DFT results

Crystal; Space group; Case; Theory; Remark; Result
C; -; sheet, biaxial in-plane strain ε = +1.6%; LCBOP (force field); -; lowest q = 0 optical phonon frequency ν_opt (minus sign if imaginary) 829.0 cm-1
tungsten arsenide (W2As3); C2/m, #12; +0.8% uniaxial deformation along [100]; PET-OMat-S (machine-learned potential); -; "strain energy 0.454 meV atom⁻¹; longitudinal stress in uniaxial tension (+) or compression (−) 1.033 GPa"
tin sulfide (SnS2); -; sheet; GGA-PBEsol; -; average two-dimensional elastic modulus E2D 70.22 N/m
AuGaSb2Te5; P-3m1, #164; [0001], [1-100] shear strain component = +4.5%; rVV10; -; "density of states within about 0.4 eV of the Fermi energy 0.472 states/eV per atom; strain energy 3.011 meV atom⁻¹; shearing stress 0.679 GPa"
cadmium bromide (CdBr2); -; sheet, using the HgBr2 cell parameters; DFT-LDA; -; CBM effective mass 0.43 m_e
Zr3Si3N8; Imm2; -; MACE-MPA-0 (machine-learned potential); -; lowest q = 0 optical phonon frequency ν_opt (minus sign if imaginary) 77.71 cm-1
scandium gallium oxide (ScGa3O6); Cm, #8; using the AlGa3O6 cell parameters; GGA-PBEsol; -; "average nearest-neighbor distance 1.843 Å; average nearest-neighbor distance at the 6-coordinate Sc site 2.049 Å"
zirconium molybdenum sulfide (ZrMoS4); P-6m2, #187; +2% equibiaxial strain in (0001); GFN1-xTB (tight binding); doubtful: it relaxed to a cell whose proportions differ from the given one's by over 8%; calculated VBM–CBM gap 0.32 eV
ordered Mg0.5Zn0.5Te; P-4m2, #115; -; DFT-LDA; -; cell volume per atom 30.4 Å^3/atom
Pb2S2SeZn; P3m1, #156; -; GGA-PBE; doubtful; CBM effective mass 0.29 m_e
trigonal Te; P3121; -0.5% biaxial strain in the (10-10) plane; PBE+D3(BJ); -; lowest q = 0 optical phonon frequency ν_opt (minus sign if imaginary) 81.39 cm-1
Ca2O8P2Sr; R-3m, #166; +1.2% uniaxial deformation along [0001]; vdW-DF-cx; -; CBM effective mass 1.55 m_e
ordered WS1.5Se0.5; Cm, #8; external pressure of 3 GPa; PBE+D3(BJ); doubtful; CBM effective mass 0.46 m_e
ordered Sc0.4Ga0.4Al0.2N; C2/m, #12; -; r²SCAN; -; cell volume per atom 10.1 Å^3/atom
silver chromium zirconium sulfide (AgCrZrS4); P2/m, #10; -; GGA-PBEsol; -; "volumetric mass density 4.633 g cm⁻³; average nearest-neighbor distance 2.458 Å; a-axis lattice constant 6.028 Å; b 3.549 Å; c 6.358 Å; β angle of the conventional unit cell 91.33 degrees"
tungsten titanium oxide (WTiO4); Cmmm, #65; -; GGA-PBEsol; -; density of states within about 0.2 eV of the Fermi energy 0.611 states/eV per atom